First-principles data

amorphous In-Ga-Zn oxide (In:Ga:Zn = 1:3:6), O atom (bonded to 1 In, 1 Ga and 2 Zn at 1.87 to 2.24 Å) (the lower in coupling of 2 such), defect-free, quenched sample 3 / DFT (r2SCAN) (remark: such values missed their lab check; a learned potential made the glass) / C_Q(¹⁷O): -3.48 MHz / asymmetry η_Q of the quadrupole coupling tensor: 0.74
a-InGaZnO4 (cooling rate 270 K/ps), O atom (bonded to 2 In and 1 Ga at 1.86 to 2.18 Å), defect-free, quenched sample 7 / DFT (r2SCAN) (remark: such values missed their lab check; a learned potential made the glass; the sign means little, as η is near 1) / C_Q(¹⁷O): 4.41 MHz / asymmetry η_Q of the quadrupole coupling tensor: 0.90
a-In-Zn-O (cation ratio In:Zn = 1:3), O atom (bonded to 2 In and 1 Zn; 3.55 Å from the defect) at an O vacancy holding one H (charge -1; as H on metal; the missing O was bonded to 2 In and 2 Zn; nearest metals Zn at 1.8 Å, In at 2.0 Å, In at 2.3 Å, Zn at 2.4 Å and Zn at 3.3 Å) / DFT (r2SCAN) (remark: such values missed their lab check; a learned potential made the glass; it may ionize in a larger cell; metals trap two of the electrons, and in HSE06 such forms are almost never as stable as charge +1) / C_Q(¹⁷O): 4.77 MHz / asymmetry η_Q of the quadrupole coupling tensor: 0.70
amorphous 3:1:1 indium-gallium-zinc oxide, O atom (bonded to 3 In at 2.05 to 2.21 Å), defect-free, quenched sample 1 / r2SCAN with semicore states (remark: such values missed their lab check; a learned potential made the glass) / C_Q(¹⁷O): 3.83 MHz
amorphous 3:1:2 indium-gallium-zinc oxide, O atom (bonded to 3 In and 1 Zn; 2.73 Å from the defect) at interstitial H (charge -1; as H on metal; nearest metals Zn at 1.6 Å, In at 2.1 Å, Zn at 2.6 Å, Zn at 2.7 Å and Zn at 3.1 Å) / HSE06 on r2SCAN geometries (remark: such values missed their lab check; a learned potential made the glass; usually not the lowest form at this charge; the sign means little, as η is near 1) / C_Q(¹⁷O): 1.53 MHz
amorphous In-Ga oxide (In:Ga = 2:1), O atom (bonded to 2 In and 1 Ga; 3.78 Å from the defect) at interstitial H (charge +1; as a hydroxyl; nearest metals Ga at 2.5 Å, Ga at 2.6 Å, In at 2.7 Å, In at 2.8 Å and In at 2.9 Å) / LAK on r2SCAN geometries (remark: such values missed their lab check; a learned potential made the glass) / C_Q(¹⁷O): 4.17 MHz
amorphous 1:4:1 indium-gallium-zinc oxide, O atom (of a hydroxyl; neighbours Ga at 2.01 Å (which has 5 O), Ga at 2.12 Å (6 O), In at 2.26 Å (5 O); H at 0.989 Å; 0.99 Å from the defect) at interstitial H (charge +1; as a hydroxyl; nearest metals Ga at 2.4 Å, Ga at 2.5 Å, Ga at 2.6 Å, Ga at 2.6 Å and In at 2.7 Å) / HSE06 on r2SCAN geometries (remark: such values missed their lab check; a learned potential made the glass) / C_Q(¹⁷O): -4.06 MHz / asymmetry η_Q of the quadrupole coupling tensor: 0.85
amorphous 1:1:2 indium-gallium-zinc oxide, O atom (bonded to 1 In, 1 Ga and 2 Zn at 2.02 to 2.11 Å), defect-free, quenched sample 4 / DFT (r2SCAN) (remark: such values missed their lab check; a learned potential made the glass; the sign means little, as η is near 1) / C_Q(¹⁷O): 3.59 MHz / asymmetry η_Q of the quadrupole coupling tensor: 0.95